Simulation summary

- MgPb (P4/mmm), +3.6% biaxial strain in the (001) plane, other dimensions held: DFT (LDA) density of states within about 0.2 eV of the Fermi level 0.439 states/eV per atom, mean Fermi velocity 12.54 10⁵ m/s, mean in-plane stress, positive in tension 2.995 GPa
- cobalt monoarsenide (Pnma): DFT-PBE density of states within about 0.2 eV of the Fermi level 0.717 states/eV per atom
- As3Se2S (P-3m1), at 5 GPa: DFT (LDA) density of states within about 0.2 eV of the Fermi level 0.478 states/eV per atom
- AuIn5Ni2Pd2 (Pm), -2% biaxial strain in the (001) plane: DFT-PBE (remark: doubtful) density of states within about 0.2 eV of the Fermi level 0.412 states/eV per atom
- barium ferroniobate (P4/mmm), +3% biaxial strain in the (001) plane, other dimensions held: DFT-PBE (remark: not the ground state) density of states within about 0.2 eV of the Fermi level 0.201 states/eV per atom, spin polarisation near the Fermi level -55.60 %, largest spin moment on one atom 3.740 μB, energy relative to the unstrained cell 24.89 meV/atom, mean in-plane stress, positive in tension 8.854 GPa
- Mg2ScTa (Pmm2): DFT-r2SCAN density of states within about 0.2 eV of the Fermi level 0.919 states/eV per atom
- ordered Hf1.5Zr1.5N2 (C2/m): DFT-PBE density of states within about 0.2 eV of the Fermi level 0.416 states/eV per atom
- C5Ti3VW (R3m): DFT-PBEsol density of states within about 0.2 eV of the Fermi level 0.402 states/eV per atom
- Ta3V (P2/m): DFT (LDA) density of states within about 0.2 eV of the Fermi level 1.463 states/eV per atom
- tungsten triselenide (P4/nmm): DFT-PBEsol (remark: doubtful) density of states within about 0.2 eV of the Fermi level 0.323 states/eV per atom
- ordered Hf0.5Zr0.5N (P4/mmm): DFT-PBE density of states within about 0.2 eV of the Fermi level 0.317 states/eV per atom, mean Fermi velocity 9.931 10⁵ m/s, shear modulus (Hill average) 149.5 GPa, Young's modulus (Hill average) 373.9 GPa, elastic constant C11 438.2 GPa, elastic constant C12 197.8 GPa
- N2TaTi (P3m1), on the lattice of TiWN2: DFT (LDA) density of states within about 0.2 eV of the Fermi level 0.661 states/eV per atom, mean Fermi velocity 3.064 10⁵ m/s